Simulation summary

fragmentation of adsorbed CH3NH2 into CH3 and NH2 adspecies on Si-terminated NbSi2(10-12) | r²SCAN+rVV10//rev-vdW-DF2 (remark: not checked against measurements; the surface itself rearranges) | reaction energy (each species adsorbed separately): -1.44 eV
wurtzite GaN with 4.17% La on the cation sublattice, zero stress, one Ga46La2N48 special quasirandom structure (SQS), single-domain | PBEsol (remark: not checked against measurements) | piezoelectric constant e33: 0.83 C/m² | piezoelectric constant e31: -0.45 C/m² | piezoelectric constant e15: -0.35 C/m² | piezoelectric constant e31,f of a clamped film: -0.69 C/m²